First-principles data

| Formula | Space group | System | Method | Result |
|---|---|---|---|---|
| La2ScLuO6 | Pm | under uniaxial strain of -0.5% in the [001] direction | PBE | lattice constant a 6.172 Å; cell parameter along the b axis 3.876 Å; c-axis lattice parameter 6.184 Å; D_calc 6.692 g/cm3; average nearest-neighbor distance 2.195 Å; min. Sc–1NN distance 2.005 Å |
| GaBNAs | R3m | under 2 GPa pressure | r2SCAN | average volume per atom 13 Å^3/atom |
| Sn2Pb2Se3Te | P4/mmm | - | HSE06 | calculated bandgap 0.0 eV |
| InGaS2 | - | two-dimensional (2D) nanosheet, fixed InGaSe2 cell | HSE06@PBE | valence band maximum below the vacuum level 6.6 eV |